Calculated properties

SiC [P6<sub>3</sub>mc, hexagonal], O_i at the 30° Si-core Shockley partial in the basal plane, 4H polytype, Burgers vector 1/3⟨1-100⟩, line along ⟨11-20⟩, glide plane (0001), core structure: glide set, with its core atoms paired along the line, one defect per 12.3 Å of line / HSE06 on r²SCAN geometries (remark: the same calculation in r2SCAN missed its lab check in Si) / defect–dislocation binding energy for q = 0, positive for attraction 2.54 eV
Si [Fd-3m, cubic], Si-site Zn impurity at the 30-degree Shockley partial dislocation, Burgers vector 1/6⟨112⟩, line along ⟨110⟩, glide plane (111), core structure: glide set, with its core atoms paired along the line, one defect per 15.4 Å of line / HSE06 on r²SCAN geometries (remark: the same calculation in r2SCAN missed its lab check) / defect–dislocation binding energy at midgap E<sub>F</sub>, q = 0 at the core and q = -1 in the bulk, positive for attraction 0.88 eV / defect–dislocation binding energy for q = 0, positive for attraction 1.23 eV / defect–dislocation binding energy for q = -1, positive for attraction 0.81 eV / defect–dislocation binding energy for q = -2, positive for attraction 0.47 eV